Relaxed structures from a DFT study of the aqueous equilibrium [WO4]²⁻ + C2H6O2 ⇌ [WO3(C2H4O2)(H2O)]²⁻; ligand, in any protonation state: ethylene glycol

They can include metastable forms and fragments. Learned potentials proposed many of the starting structures.

A dissolved species (2 C, 4 H, 5 O and 1 W atoms, charge -2, singlet), relaxed in B3LYP-D4 in a continuum of water:
12
pbc="F F F"
W 1.167 0.064 -1.243
O 0.5 1.076 0.395
C -0.711 0.71 1.029
C -0.957 -0.757 0.696
O -0.571 -0.921 -0.646
H -1.541 1.334 0.641
H -0.641 0.878 2.118
H -0.344 -1.401 1.363
H -2.018 -1.034 0.847
O 2.267 1.472 -1.449
O 0.572 -0.153 -2.914
O 2.276 -1.267 -0.838

A dissolved species (2 C, 6 H, 6 O and 1 W atoms, charge -2, singlet), relaxed in B3LYP-D4 in a continuum of water:
15
pbc="F F F"
W 0.945 -0.154 1.357
O -0.916 -0.754 0.645
C -1.683 0.211 -0.035
C -0.712 1.037 -0.876
O 0.449 1.222 -0.102
H -2.202 0.873 0.69
H -2.457 -0.265 -0.666
H -1.155 2.01 -1.161
H -0.467 0.496 -1.813
O 1.149 -1.86 1.877
O 2.65 0.385 1.144
O 1.563 -1.385 -0.983
O 0.414 0.701 2.819
H 0.738 -1.824 -1.244
H 1.683 -0.693 -1.652

A dissolved species (2 C, 6 H, 6 O and 1 W atoms, charge -2, singlet), relaxed in B3LYP-D4 in a continuum of water:
15
pbc="F F F"
W -0.564 -1.549 0.021
O 1.119 1.455 -1.365
C 0.773 1.701 -0.005
C -0.724 1.55 0.258
O -1.265 0.326 -0.179
H 1.34 1.018 0.653
H 1.076 2.731 0.245
H -0.885 1.68 1.349
H -1.266 2.368 -0.253
O 0.027 -3.502 0.174
O 0.766 -1.22 -1.161
O -0.212 -1.274 1.756
O -2.152 -2.164 -0.521
H 0.93 -3.596 0.513
H 1.036 0.476 -1.484

A dissolved species with 12 outer waters (2 C, 28 H, 17 O and 1 W atoms, charge -2, singlet), relaxed in B3LYP-D4 in a continuum of water:
48
pbc="F F F"
W -0.85 -0.398 -0.844
O -0.677 0.551 0.986
C -1.733 0.432 1.937
C -2.35 -0.938 1.721
O -2.387 -1.121 0.321
H -2.477 1.229 1.757
H -1.332 0.551 2.956
H -1.726 -1.719 2.193
H -3.365 -0.999 2.151
O 0.513 0.694 -1.299
O -1.989 -0.118 -2.171
O -0.103 -2.001 -1.053
O 2.868 3.182 0.243
H 2.015 3.179 0.735
H 3.065 2.225 0.137
O 1.576 -0.473 2.143
H 0.759 -0.058 1.763
H 1.65 -0.133 3.047
O -0.766 4.409 -0.776
H -0.097 4.04 -1.392
H -0.5 4.008 0.078
O 1.341 3.092 -2.137
H 1.974 3.269 -1.404
H 0.985 2.193 -1.894
O 2.938 0.387 -0.154
H 2.667 0.08 0.739
H 2.061 0.526 -0.603
O 2.655 -2.12 -1.553
H 1.68 -2.128 -1.426
H 2.928 -1.303 -1.089
O 2.713 2.861 -4.502
H 2.864 3.768 -4.808
H 2.224 2.964 -3.648
O -3.168 -3.548 -0.478
H -4.023 -3.727 -0.06
H -2.893 -2.653 -0.131
O 0.808 -3.06 1.376
H 0.458 -2.772 0.503
H 1.118 -2.219 1.778
O 0.332 3.001 1.391
H -0.006 2.079 1.215
H 0.184 3.155 2.335
O -3.331 -2.419 -3.059
H -3.338 -2.912 -2.209
H -2.87 -1.584 -2.822
O -1.138 -4.343 2.821
H -0.823 -5.256 2.886
H -0.438 -3.873 2.302

A dissolved species with 12 outer waters (2 C, 28 H, 17 O and 1 W atoms, charge -2, singlet), relaxed in B3LYP-D4 in a continuum of water:
48
pbc="F F F"
W 0.167 0.143 -0.075
O -0.627 0.767 1.679
C -1.78 0.135 2.223
C -1.855 -1.253 1.602
O -1.441 -1.087 0.261
H -2.677 0.726 1.961
H -1.7 0.091 3.322
H -1.175 -1.95 2.127
H -2.877 -1.665 1.647
O 1.17 1.653 0.057
O -0.369 0.259 -1.776
O 1.394 -1.127 0.068
O -1.224 3.45 1.699
H -0.93 3.749 0.809
H -0.996 2.488 1.699
O 0.621 -1.3 -3.735
H 0.799 -0.731 -4.499
H 0.304 -0.686 -3.023
O 0.615 -4.401 2.337
H 0.664 -4.268 1.353
H 1.164 -5.179 2.513
O -1.465 2.543 -2.779
H -2.421 2.5 -2.626
H -1.115 1.681 -2.438
O 2.904 2.07 -2.028
H 2.282 1.902 -1.278
H 2.631 2.932 -2.374
O 1.898 -1.921 2.765
H 1.474 -2.807 2.727
H 1.764 -1.571 1.86
O 2.754 2.382 2.086
H 3.529 2.798 1.68
H 2.183 2.102 1.319
O -0.04 3.949 -0.801
H -0.602 3.58 -1.518
H 0.476 3.16 -0.501
O 0.977 4.22 3.256
H 1.652 3.609 2.883
H 0.165 4.005 2.741
O 0.787 -3.812 -0.317
H 1.053 -2.868 -0.221
H -0.137 -3.755 -0.664
O -1.591 -2.89 -3.898
H -2.317 -2.344 -4.235
H -0.796 -2.299 -3.922
O -1.799 -3.351 -1.153
H -1.721 -2.473 -0.695
H -1.769 -3.155 -2.117

A dissolved species with 12 outer waters (2 C, 30 H, 18 O and 1 W atoms, charge -2, singlet), relaxed in B3LYP-D4 in a continuum of water:
51
pbc="F F F"
W -0.529 -0.291 0.615
O -2.34 0.359 -0.23
C -2.542 1.761 -0.225
C -1.238 2.392 -0.685
O -0.177 1.684 -0.061
H -2.791 2.099 0.798
H -3.378 2.034 -0.893
H -1.193 3.462 -0.418
H -1.142 2.309 -1.784
O -1.124 -1.959 0.394
O 1.256 -0.486 0.755
O 0.017 -0.61 -1.803
O -1 0.104 2.274
H -0.827 -0.599 -2.316
H 0.55 0.151 -2.121
O 1.652 1.643 -1.995
H 1.53 2.417 -2.563
H 1.049 1.776 -1.211
O 0.588 1.964 5.868
H 0.089 2.171 5.038
H 0.042 2.329 6.58
O -4.488 -0.905 0.805
H -5.246 -0.489 0.37
H -3.695 -0.446 0.42
O 1.133 3.243 1.639
H 0.672 2.681 0.95
H 1.372 4.072 1.2
O 0.374 -4.115 -0.263
H -0.187 -3.346 0.02
H 0.817 -3.779 -1.078
O 2.55 1.023 2.675
H 2.202 1.899 2.413
H 2.111 0.421 2.028
O 1.418 -2.926 -2.532
H 2.373 -2.709 -2.418
H 0.945 -2.09 -2.321
O -2.569 -0.619 -2.689
H -2.607 -0.237 -1.766
H -2.835 0.106 -3.273
O -0.758 2.51 3.54
H -0.112 2.949 2.945
H -0.887 1.628 3.112
O 4.069 -2.246 -2.092
H 3.889 -1.402 -1.595
H 4.534 -1.972 -2.896
O 3.468 -0.014 -0.691
H 3.07 0.652 -1.289
H 2.693 -0.254 -0.116
O -1.325 -6.139 -0.967
H -0.696 -5.41 -0.726
H -0.776 -6.796 -1.419

A dissolved species with 12 outer waters (2 C, 30 H, 18 O and 1 W atoms, charge -2, singlet), relaxed in B3LYP-D4 in a continuum of water:
51
pbc="F F F"
W 0.211 0.468 0.794
O -1.63 -0.477 0.874
C -2.724 0.141 0.232
C -2.173 0.811 -1.022
O -0.919 1.361 -0.677
H -3.176 0.899 0.901
H -3.503 -0.601 -0.017
H -2.853 1.6 -1.39
H -2.047 0.065 -1.831
O 0.873 -0.941 1.702
O 1.685 1.195 0.044
O 0.443 -1.104 -1
O -0.14 1.631 2.103
H -0.245 -1.806 -1.06
H 0.636 -0.782 -1.911
O -2.001 3.556 1.77
H -2.823 3.073 1.597
H -1.321 2.844 1.903
O 3.237 -1.933 0.693
H 3.37 -1.421 -0.135
H 2.406 -1.556 1.076
O -1.341 -3.202 -0.801
H -1.11 -3.957 -1.362
H -0.913 -3.393 0.075
O 0.006 -3.499 1.557
H 0.804 -3.972 1.231
H 0.31 -2.556 1.637
O 0.27 2.343 -2.85
H -0.202 2.009 -2.036
H 1.034 2.832 -2.474
O -1.237 0.384 4.359
H -1.556 -0.464 3.981
H -0.844 0.851 3.587
O -2.205 -1.925 2.999
H -1.595 -2.678 2.943
H -2.011 -1.402 2.165
O -1.249 4.786 -0.597
H -1.461 5.723 -0.477
H -1.525 4.36 0.25
O 3.464 -0.121 -1.488
H 2.922 -0.293 -2.28
H 2.845 0.41 -0.92
O 2.355 3.411 -1.293
H 3.244 3.248 -1.639
H 2.143 2.604 -0.747
O 1.283 -0.091 -3.404
H 0.934 -0.432 -4.24
H 0.92 0.834 -3.31
O 2.398 -4.511 0.479
H 2.765 -3.587 0.466
H 2.248 -4.733 -0.452
